Calculated properties

r2SCAN meta-GGA run on rhombohedral AgBi₂O₆Sb in R3 finished: Ag 4d orbital occupancy per atom = 9.9, mean energy of the filled silver 4d states measured from the valence band edge = -1.61 eV, Bi 6s orbital occupancy per atom = 1.8, mean energy of the filled bismuth 6s states measured from the valence band edge = -8.69 eV, Bi 6p orbital occupancy per atom = 1.3, mean energy of the filled bismuth 6p states measured from the valence band edge = -4.02 eV
r2SCAN meta-GGA run on orthorhombic AgBa₂Si in Amm2 finished: Ba 5p orbital occupancy per atom = 6.0, occupied Ba 5p band center relative to the Fermi level = -14.27 eV, Ag 4d orbital occupancy per atom = 9.8, occupied Ag 4d band center relative to the Fermi level = -5.17 eV, Si 3p orbital occupancy per atom = 4.0, occupied Si 3p band center relative to the Fermi level = -1.56 eV
r2SCAN meta-GGA run on tetragonal Hf₅Ru₄Ti in P4/mmm finished: Hf 5d orbital occupancy per atom = 2.9, occupied Hf 5d band center relative to the Fermi level = -2.63 eV, Ti 3d orbital occupancy per atom = 2.9, occupied Ti 3d band center relative to the Fermi level = -1.06 eV, Ru 4d orbital occupancy per atom = 7.4, occupied Ru 4d band center relative to the Fermi level = -2.79 eV
r2SCAN meta-GGA run on tetragonal Ga₂SbTi₅ in I4/mcm finished: Ti 3d orbital occupancy per atom = 2.9, occupied Ti 3d band center relative to the Fermi level = -1.32 eV, Ga 4s orbital occupancy per atom = 1.2, occupied Ga 4s band center relative to the Fermi level = -6.69 eV, Ga 4p orbital occupancy per atom = 2.6, occupied Ga 4p band center relative to the Fermi level = -2.43 eV
r2SCAN meta-GGA run on cubic F₇InLi₄ in F4̄3m finished: In 5s orbital occupancy per atom = 0.4, mean energy of the filled indium 5s states measured from the valence band edge = -3.52 eV, In 5p orbital occupancy per atom = 0.5, mean energy of the filled indium 5p states measured from the valence band edge = -2.02 eV, F 2p orbital occupancy per atom = 5.8, mean energy of the filled fluorine 2p states measured from the valence band edge = -0.91 eV
r2SCAN meta-GGA run on tetragonal CuGa₂Y₂ in P4/mbm finished: Y 4d orbital occupancy per atom = 2.1, occupied Y 4d band center relative to the Fermi level = -1.70 eV, Cu 3d orbital occupancy per atom = 9.7, occupied Cu 3d band center relative to the Fermi level = -2.82 eV, Ga 4s orbital occupancy per atom = 1.2, occupied Ga 4s band center relative to the Fermi level = -6.25 eV
r2SCAN meta-GGA run on hexagonal Mg₃MnN₃ in P6₃/mmc finished: Mn 3d orbital occupancy per atom = 5.4, mean energy of the filled manganese 3d states measured from the valence band edge = -2.79 eV, N 2p orbital occupancy per atom = 4.7, mean energy of the filled nitrogen 2p states measured from the valence band edge = -3.47 eV
r2SCAN meta-GGA run on tetragonal Nb₂Pd₉Zr in I4/mmm finished: Zr 4d orbital occupancy per atom = 2.8, occupied Zr 4d band center relative to the Fermi level = -2.95 eV, Nb 4d orbital occupancy per atom = 4.0, occupied Nb 4d band center relative to the Fermi level = -3.04 eV, Pd 4d orbital occupancy per atom = 9.2, occupied Pd 4d band center relative to the Fermi level = -3.37 eV
r²SCAN+rVV10 run on hexagonal H₅InO₇P₂ in P6₃mc finished: P 3p orbital occupancy per atom = 1.5, mean energy of the filled phosphorus 3p states measured from the valence band edge = -5.34 eV, O 2p orbital occupancy per atom = 5.0, mean energy of the filled oxygen 2p states measured from the valence band edge = -3.32 eV
r²SCAN+U run on Ca6NpO8 in Fm-3m finished: Np 6d orbital occupancy per atom = 1.6, mean energy of the filled neptunium 6d states measured from the valence band edge = -4.20 eV, Np 5f orbital occupancy per atom = 3.8, mean energy of the filled neptunium 5f states measured from the valence band edge = -0.88 eV, O 2p orbital occupancy per atom = 5.2, mean energy of the filled oxygen 2p states measured from the valence band edge = -3.30 eV
r2SCAN meta-GGA run on ScAu6In in C2/m finished: Sc 3d orbital occupancy per atom = 1.9, occupied Sc 3d band center relative to the Fermi level = -2.91 eV, Au 5d orbital occupancy per atom = 9.7, occupied Au 5d band center relative to the Fermi level = -4.76 eV, In 5s orbital occupancy per atom = 1.4, occupied In 5s band center relative to the Fermi level = -6.02 eV
r2SCAN meta-GGA run on tetragonal Pt₂ScY₂ in P4/mbm finished: Y 4d orbital occupancy per atom = 2.0, occupied Y 4d band center relative to the Fermi level = -2.72 eV, Sc 3d orbital occupancy per atom = 1.7, occupied Sc 3d band center relative to the Fermi level = -1.99 eV, Pt 5d orbital occupancy per atom = 9.0, occupied Pt 5d band center relative to the Fermi level = -3.79 eV